DFT results

Calculations on the (100) face of TiCuGa$_2$ [No. 123] with r2SCAN yield a surface energy σ of 1.72 J/m^2.

Calculations on a neutral Al vacancy (V$_{\mathrm{Al}}$) in Hf$_2$AlC MAX phase [No. 194] (aluminum-rich environment) with r2SCAN yield a formation energy of 2.92 eV.